DFT results

Task: estimate the G0W0 with spin-orbit coupling result for rhombohedral ZnAlAsSe in R3m.
Answer: theoretical band gap 2.8 eV

Task: estimate the r2SCAN result for TaW3 in Immm.
Answer: theoretical band gap 0.0 eV

Task: estimate the HSE06 result for Rb2NaCrCl6 in Fm-3m.
Answer: theoretical band gap 3.9 eV

Q: What does DD-r2SCANH with spin-orbit coupling give for rhombohedral MgZnTi2O6 in R3?
A: The theoretical band gap is 5.6 eV.